First-principles data

With DD-PBE0 on HSE06 geometries, we obtain for a Rh_Si center in 4H-SiC (P63mc, #186) (4H polytype, charge -1, spin 1, on the hexagonal site of Si, about Cs symmetry, nucleus: Rh with 4 C at 2.01 to 2.08 Å, part of the defect and with the most spin) (remark: transition-metal guests' couplings missed their lab check; the ground state is unsure; the orbital term is left out, and may be large) an isotropic ¹⁰³Rh hyperfine coupling a of 17.4 MHz and an axial ¹⁰³Rh hyperfine coupling b (A∥ = a + 2b) of 9.29 MHz.
With DD-PBE0 on HSE06 geometries, we obtain for Rh on Ga's site in wurtzite GaN (P63mc) (charge -1, spin 3/2, about C3v symmetry, nucleus: Rh with 4 N at 2.13 Å, part of the defect and with the most spin) (remark: transition-metal guests' couplings missed their lab check; the orbital term is left out, and may be large) an isotropic ¹⁰³Rh hyperfine coupling a of 41.5 MHz and an axial ¹⁰³Rh hyperfine coupling b (A∥ = a + 2b) of 0.10 MHz.